amorphous In-Ga oxide (In:Ga = 2:1), O atom (bonded to 3 In at 2.03 to 2.12 Å), defect-free, quenched sample 4
functional: r2SCAN with semicore states
remark: such values missed their lab check; a learned potential made the glass
¹⁷O QCC (C_Q): 5.46 MHz

amorphous oxide with a metal composition of In:Ga:Zn = 2:1:2, O atom (bonded to 2 In and 2 Ga; 2.79 Å from the defect) at interstitial H (charge -1; as a hydroxyl; nearest metals In at 2.6 Å, In at 2.6 Å, Zn at 2.8 Å, In at 2.9 Å and Zn at 3.1 Å)
functional: r2SCAN meta-GGA
remark: such values missed their lab check; a learned potential made the glass; it may ionize in a larger cell; metals trap two of the electrons, and in HSE06 such forms are almost never as stable as charge +1
¹⁷O QCC (C_Q): 3.88 MHz
quadrupolar asymmetry parameter η_Q: 0.36

amorphous In-Ga-Zn oxide (In:Ga:Zn = 1:4:1), O atom (bonded to 1 In and 2 Ga; 3.80 Å from the defect) at an O vacancy (charge 0; the missing O was bonded to 1 In and 2 Ga; nearest metals Ga at 1.3 Å, In at 1.9 Å, Ga at 2.0 Å, Zn at 3.3 Å and Ga at 3.4 Å)
functional: LAK on r2SCAN geometries
remark: such values missed their lab check; a learned potential made the glass
¹⁷O QCC (C_Q): 5.80 MHz

amorphous oxide with a metal composition of In:Ga:Zn = 3:2:1, O atom (bonded to 2 In, 1 Ga and 1 Zn; 3.88 Å from the defect) at interstitial H (charge -1; as H on metal; nearest metals Zn at 1.7 Å, Zn at 1.8 Å, Ga at 3.1 Å, Zn at 3.1 Å and Ga at 3.2 Å)
functional: LAK on r2SCAN geometries
remark: such values missed their lab check; a learned potential made the glass; usually not the lowest form at this charge
¹⁷O QCC (C_Q): -2.52 MHz

amorphous In-Ga-Zn oxide (In:Ga:Zn = 3:1:1), O atom (bonded to 1 In, 1 Ga and 2 Zn; 3.27 Å from the defect) at an O vacancy with one H 2.2 Å away (charge -1; as H on metal; the missing O was bonded to 2 In and 1 Zn; the metals nearest to the vacant site are In at 1.6 Å, Zn at 1.7 Å, In at 2.4 Å, Ga at 3.3 Å and In at 3.5 Å)
functional: r2SCAN meta-GGA
remark: such values missed their lab check; a learned potential made the glass; it may ionize in a larger cell; metals trap two of the electrons, and in HSE06 such forms are almost never as stable as charge +1
¹⁷O QCC (C_Q): -1.71 MHz
quadrupolar asymmetry parameter η_Q: 0.80

In-Ga-O in the amorphous phase (In:Ga at. ratio 1:2), O atom (bonded to 1 In and 2 Ga; 2.55 Å from the defect) at an O vacancy with one H 2.3 Å away (charge -1; as H on metal; the missing O was bonded to 1 In and 3 Ga; the metals nearest to the vacant site are Ga at 1.6 Å, Ga at 1.7 Å, Ga at 2.3 Å, In at 2.7 Å and Ga at 3.3 Å)
functional: HSE06 on r2SCAN geometries
remark: such values missed their lab check; a learned potential made the glass; metals trap two of the electrons, and in HSE06 such forms are almost never as stable as charge +1
¹⁷O QCC (C_Q): 5.63 MHz

amorphous oxide with a metal composition of In:Ga:Zn = 2:3:1, O atom (bonded to 1 In and 2 Ga; 3.63 Å from the defect) at interstitial H (charge -1; as a hydroxyl; nearest metals In at 2.6 Å, In at 2.7 Å, In at 2.7 Å, In at 2.8 Å and In at 2.9 Å)
functional: HSE06 on r2SCAN geometries
remark: such values missed their lab check; a learned potential made the glass; it may ionize in a larger cell; metals trap two of the electrons, and in HSE06 such forms are almost never as stable as charge +1; includes a lasting rearrangement of the glass
¹⁷O QCC (C_Q): 5.30 MHz

amorphous In-Ga-Zn oxide (In:Ga:Zn = 5:1:3), O atom (bonded to 2 In and 1 Ga at 1.87 to 2.16 Å), defect-free, quenched sample 6
functional: LAK on r2SCAN geometries
remark: such values missed their lab check; a learned potential made the glass
¹⁷O QCC (C_Q): 5.16 MHz

amorphous Ga-Zn oxide (Ga:Zn = 1:1), O atom (bonded to 2 Ga and 1 Zn; 3.50 Å from the defect) at an O vacancy (charge +2; the missing O was bonded to 4 Zn; nearest metals Zn at 1.8 Å, Zn at 2.1 Å, Zn at 2.4 Å, Zn at 2.5 Å and Ga at 3.0 Å)
functional: r2SCAN meta-GGA
remark: such values missed their lab check; a learned potential made the glass
¹⁷O QCC (C_Q): 4.53 MHz
quadrupolar asymmetry parameter η_Q: 0.70

amorphous In-Ga-Zn oxide (In:Ga:Zn = 2:1:3), O atom (bonded to 1 In and 3 Zn; 3.05 Å from the defect) at interstitial H (charge +1; as a hydroxyl; nearest metals In at 2.4 Å, Zn at 2.4 Å, Zn at 2.5 Å, Zn at 2.6 Å and Zn at 2.7 Å)
functional: LAK on r2SCAN geometries
remark: such values missed their lab check; a learned potential made the glass; the sign means little, as η is near 1
¹⁷O QCC (C_Q): -2.09 MHz

In-Zn-O in the amorphous phase (In:Zn at. ratio 1:2), O atom (bonded to 2 In and 2 Zn at 1.94 to 2.24 Å), quenched, defect-free, sample ID 5
functional: LAK on r2SCAN geometries
remark: such values missed their lab check; a learned potential made the glass
¹⁷O QCC (C_Q): 1.77 MHz

Ga-Zn-O in the amorphous phase (Ga:Zn at. ratio 2:1), O atom (bonded to 2 Ga and 2 Zn; to 2 Ga and 1 Zn without the defect; 3.61 Å from the defect) at interstitial H (charge -1; as H on metal; nearest metals Zn at 1.7 Å, Ga at 1.7 Å, Ga at 3.2 Å, Ga at 3.3 Å and Ga at 3.4 Å)
functional: r2SCAN meta-GGA
remark: such values missed their lab check; a learned potential made the glass; usually not the lowest form at this charge; includes a lasting rearrangement of the glass
¹⁷O QCC (C_Q): 3.86 MHz
quadrupolar asymmetry parameter η_Q: 0.46